DFT results

According to r²SCAN+rVV10, Cu(SCN)2 (space group P-1) has a net magnetic moment of 0.00 μB per atom.
According to r²SCAN+U, Mn3Fe9O16 (space group Pm) has a bulk modulus of 174 GPa.
According to r²SCAN+rVV10, BiSnTe3 (space group P-31m) has a bulk modulus of 24 GPa.
According to r²SCAN+U, BaV6O16 (space group P-1) has a shear modulus of 22 GPa and a Young's modulus of 57 GPa.
At the r2SCAN level, Mn7Ga3Al2 (space group P4/mmm) shows a shear modulus of 55 GPa and a Young's modulus of 127 GPa.
According to r²SCAN+rVV10, Sn2NbSiS6 (space group P-1) (remark: the magnetic order is undecided) has a largest atomic moment of 0.09 μB, a magnetisation of 0.01 T and a size of the spin polarisation at Fermi level of 8 %.
At the r2SCAN level, BeSiO3 (space group R-3c) shows a computed band gap of 7.05 eV.
According to r2SCAN, a (310)-oriented TlAuS2 surface (space group P4/mbm) has a surface energy of 0.23 J/m².
According to PBEsol, Nd3Tb3CrBiTe (space group P-6) has a formation energy of -0.47 eV per atom.
At the r²SCAN, of the electrons alone, at long wavelengths level, BiHg3SeS3Br (space group P63mc) shows a refractive index of 2.767 and a birefringence of 0.338.
At the r2SCAN level, the (01-18) surface of Hf4Ta2C3N2 (space group R-3m) shows a surface energy of 2.41 J/m².
At the r2SCAN level, the (100) surface of TiMo2Si (space group P42/mmc) shows a surface energy of 2.72 J/m².